Calculated properties

monoclinic HfZrO4(001) on Ta(100) by r2SCAN+rVV10 (remark: this method missed its lab check) => film ε∞,zz (z along the surface normal) 4.79
CuPd(110)/LaAlO3(10−14) (rhombohedral perovskite structure) stack by r2SCAN+rVV10 => interface distance d_int 1.80 Å
P-3m1 CaMg2As2(0001) on R-3m YOF(0001) by r2SCAN+rVV10 => work per unit area to separate the interface into two free surfaces 0.46 J/m², shortest distance across the interface 2.10 Å, interfacial dipole energy 1.13 eV
TiAl(101)/Hf-terminated SrHfO3(101) (orthorhombic perovskite structure) stack by r2SCAN+rVV10 (remark: this method failed a lab check: a work of adhesion's change between two substrates) => reversible work per unit area to separate the interface into two free surfaces 1.63 J/m², adhesion work (no more than twice the surface energy of the metal) 1.63 J/m², contact angle θ 102 deg
cubic HfO2(111) (distorted by relaxation) on 1L InSe by r2SCAN+rVV10 (remark: an idealized interface; this method failed its lab check) => reciprocal of the frozen-ion interface capacitance per unit area 9.4 m²/F, extra SiO₂-equivalent thickness with electronic screening only 3.2 Å
junction between YInO3 and KTaO3, pseudomorphic on KTaO3(001) by a dielectric-dependent hybrid + SOC => VBO (YInO3 − KTaO3) 0.185 eV, computed energy gap of YInO3 4.828 eV, computed energy gap of KTaO3 3.775 eV
P63/mmc MoSe2(0001) on Fm-3m SnF3(110) by r2SCAN+rVV10 => work per unit area to separate the interface into two free surfaces 0.20 J/m², shortest distance across the interface 3.10 Å, interfacial dipole energy -0.09 eV
BaTiF6(01-12) on AgAlTe2(110) by r2SCAN+rVV10 => work per unit area to separate the interface into two free surfaces 0.44 J/m², shortest distance across the interface 1.79 Å, interfacial dipole energy -1.24 eV